Within r²SCAN, a Pd interstitial (Pd_{i}) in rhombohedral lead zirconium titanium oxide (Pb2ZrTiO6) in R3m (remark: the spin is unsure; a lower state may be missing) is found to have an unpaired-spin count for q = +4 of 0.0, an unpaired-spin count for q = +2 of 0.0, an unpaired-spin count for q = +1 of 1, an unpaired-spin count for q = 0 of 0.0 and a m_loc(Pd), q = +1, PAW-sphere projection of 0.64 μ_B.
An Al interstitial (Al_{i}) in triclinic Ge4S3Se in P-1 (chemically ordered alloy) was studied in r²SCAN+rVV10 (remark: the spin is unsure; a lower state may be missing), where its unpaired-spin count for q = +3 equals 0.0, its unpaired-spin count for q = +2 equals 1, its unpaired-spin count for q = +1 equals 0.0 and its m_loc(Al), q = +2, PAW-sphere projection equals 0.01 μ_B.
Within r²SCAN, Sr on Ga's site in α-Ga2O3 in R-3c is found to have an unpaired-spin count for q = +3 of 0.0, an unpaired-spin count for q = 0 of 1 and an unpaired-spin count for q = -1 of 0.0.
A Pd interstitial (Pd_{i}) in wurtzite CdSe was studied in r²SCAN+rVV10 (remark: the spin is unsure; a lower state may be missing), where its unpaired-spin count for q = +2 equals 2, its unpaired-spin count for q = +1 equals 1, its unpaired-spin count for q = 0 equals 0.0, its m_loc(Pd), q = +2, PAW-sphere projection equals 0.89 μ_B and its m_loc(Pd), q = +1, PAW-sphere projection equals 0.41 μ_B.
Within r²SCAN, a Fe substitutional on La (Fe_{La}) in A-La2O3 is found to have an unpaired-spin count for q = +3 of 2, an unpaired-spin count for q = +2 of 3, an unpaired-spin count for q = +1 of 4, an unpaired-spin count for q = 0 of 5, an unpaired-spin count for q = -1 of 4 and an unpaired-spin count for q = -2 of 3.
Within r²SCAN, Pb on Si's site in Si2CN4 in Aea2 is found to have an unpaired-spin count for q = 0 of 0.0, an unpaired-spin count for q = -1 of 1, an unpaired-spin count for q = -2 of 0.0 and a m_loc(Pb), q = -1, PAW-sphere projection of 0.17 μ_B.
A C substitutional on S (C_{S}) in zinc-blende SZn in F-43m was studied in r²SCAN (remark: the spin is unsure), where its unpaired-spin count for q = +4 equals 0.0, its unpaired-spin count for q = +3 equals 1, its unpaired-spin count for q = +2 equals 2, its unpaired-spin count for q = 0 equals 2, its unpaired-spin count for q = -1 equals 1 and its unpaired-spin count for q = -2 equals 0.0.
Within r²SCAN+rVV10, Bi on Se's site in GeAsSe in Pnna is found to have an unpaired-spin count for q = +1 of 0.0, an unpaired-spin count for q = 0 of 1, an unpaired-spin count for q = -1 of 0.0 and a m_loc(Bi), q = 0, PAW-sphere projection of 0.42 μ_B.
A Ti interstitial (Ti_{i}) in 1T-HfS2 in P-3m1 was studied in r²SCAN+rVV10 (remark: a lower state may be missing; the spin is unsure; the guest may have taken a host atom's site), where its unpaired-spin count for q = +4 equals 0.0.
Rh on Nb's site in ferroelectric LiNbO3 in R3c was studied in r²SCAN (remark: the spin is unsure), where its unpaired-spin count for q = +2 equals 2, its unpaired-spin count for q = +1 equals 3, its unpaired-spin count for q = 0 equals 2, its unpaired-spin count for q = -1 equals 1, its unpaired-spin count for q = -2 equals 0.0 and its m_loc(Rh), q = +2, PAW-sphere projection equals 1.01 μ_B.
Within r²SCAN+rVV10, a Mn interstitial (Mn_{i}) in tetragonal magnesium zinc selenide (MgZnSe2) in P-4m2 (chemically ordered alloy) (remark: a lower state may be missing) is found to have an unpaired-spin count for q = +2 of 5, an unpaired-spin count for q = +1 of 4, an unpaired-spin count for q = 0 of 3, a m_loc(Mn), q = +2, PAW-sphere projection of 4.25 μ_B, a m_loc(Mn), q = +1, PAW-sphere projection of 3.87 μ_B and a m_loc(Mn), q = 0, PAW-sphere projection of 3.44 μ_B.
A Mo substitutional on Mg (Mo_{Mg}) in orthorhombic magnesium zinc oxide (MgZnO2) in Pmc21 (chemically ordered alloy) was studied in r²SCAN (remark: the spin is unsure), where its unpaired-spin count for q = +4 equals 0.0, its unpaired-spin count for q = +3 equals 1, its unpaired-spin count for q = +2 equals 2, its m_loc(Mo), q = +3, PAW-sphere projection equals 0.81 μ_B and its m_loc(Mo), q = +2, PAW-sphere projection equals 1.65 μ_B.